DFT results

| Crystal | Case | Theory | Remark | Lower bound of log10 of the TiN(100)-to-SiO2 uptake-rate ratio at 250 °C | Lower bound of log10 of the TiN(100)-to-SiO2 uptake-rate ratio at 400 °C | Upper end of the estimated range of log10 of the TiN(100)-to-SiO2 uptake rate ratio at 250 °C | Upper end of the estimated range of log10 of the TiN(100)-to-SiO2 uptake rate ratio at 400 °C |
|---|---|---|---|---|---|---|---|
| bare TiN(100) versus amorphous SiO2 with 4.1 OH per nm² | initial uptake of MoCl5 after the inhibitor methanethiol (100 Pa; a full layer wherever it stays), p_precursor = 10 Pa | transition-state theory on rev-vdW-DF2//r2SCAN+rVV10 (no better than guessing on published processes) | this method missed its lab check on sticking probabilities; first steps on ideal surfaces, not a film's selectivity; one patch of a glass that a learned potential made; the limits are for a further step that takes 1 s or no time; the slab has a lower form; this approach missed its lab check on selectivity; uptake on SiO2 may be too low; uptake on TiN(100) is rough | 0.9 | -2.5 | 1.9 | 2.1 |